DFT results

1. monoclinic HfSn₂S₄Se₂ in Cm, No. 8, +2.4% biaxial strain parallel to (001): PBEsol0 computed energy band gap 1.70 eV
2. HfAlC2 in P4/mmm, -1.2% uniaxial strain along [001]: DFT-HSE06 computed energy band gap 0.00 eV
3. delta-Sb₂Te, +1.5% biaxial strain parallel to (101̄0): HSE06+D3(BJ) computed energy band gap 0.00 eV
4. tetragonal intermetallic Rh₂CuAl in P4/mmm, No. 123, in the Ni₂CuAl lattice: DFT-r2SCAN computed energy band gap 0.00 eV
5. orthorhombic-I ZrO2 in Pbca: evGW@r2SCAN computed energy band gap 5.70 eV; vs experimental value: ZrO2 (phase not stated): band gap 5.8 eV (gate oxide)
6. triclinic intermetallic Ba₂SrGa₃ in P1̄, No. 2: DFT-r2SCAN computed energy band gap 0.00 eV
7. orthorhombic La₂CuPtAu₂Ge₄ in C222, No. 21: vdW-DF-C09 computed energy band gap 0.00 eV
8. tetragonal BeSnGe₂P₄ in I4̄, No. 82: DFT (LDA) computed energy band gap 0.00 eV
9. orthorhombic intermetallic MoPt₂ in Immm, No. 71, -1% axial strain in the [100] direction: DFT (LDA) computed energy band gap 0.00 eV
10. wurtzite-stannite Cu₂CdSiS₄, -0.75% axial strain in the [010] direction: evGW@r2SCAN (remark: doubtful: the differences between the cells may be largely numerical noise or rounding) computed energy band gap 2.08 eV; vs experimental value: unstrained Cu2CdSiS4 (wurtz-stannite, Pmn21): band gap 2.45 eV (300 K, indirect)
11. tetragonal BaMg₂H₆ (barium magnesium hydride) in P4/mmm, No. 123: DFT-HSE06 computed energy band gap 3.49 eV
12. Sc2TiCu3 in Cmmm: PBEsol+DMFT computed energy band gap 0.00 eV
13. PbGeSi6 in Cm: DFT-HSE06 computed energy band gap 0.48 eV
14. K2GaInO4 in P2/m: DFT-PBEsol computed energy band gap 2.41 eV
15. trigonal Si₅C in P3m1, No. 156, under biaxial strain of +1.6% in the (0001) plane, other dimensions fixed: DFT-HSE06 computed energy band gap 0.00 eV
16. low-cristobalite AlPO₄ in C222₁, No. 20: DFT-r2SCAN computed energy band gap 6.32 eV; vs experimental value: AlPO4 (phase not stated): optical gap 8.1 eV
17. trigonal Hg₃SSe₂ in P3m1, No. 156, P = 4 GPa: HISS computed energy band gap 0.42 eV
18. orthorhombic LaCuS₂ (lanthanum copper sulfide) in Pmma, No. 51: PBEsol0 computed energy band gap 1.74 eV
19. monoclinic Ag₂Ga₂STe₃ in C2, No. 5, P = 3 GPa: WC computed energy band gap 0.80 eV
20. orthorhombic intermetallic TaMo₂ in Cmme, No. 67: DFT-HSE06 computed energy band gap 0.00 eV
21. rhombohedral Hf₃SSe₅ in R3, No. 146: DFT (LDA) computed energy band gap 0.49 eV
22. rock-salt SrO in Fm-3m, +1% uniaxial strain along [110], other dimensions held: DD-PBE0 computed energy band gap 5.54 eV; vs experimental value: unstrained SrO (Fm-3m): band gap 5.8 eV
23. YZrZnCd in I4/mmm: HSE12s computed energy band gap 0.00 eV
24. orthorhombic BaTiO₃ (barium titanium oxide) in C222₁, No. 20: RS-DDH computed energy band gap 3.83 eV; vs experimental value: BaTiO3 (P4mm): band gap 3.4 eV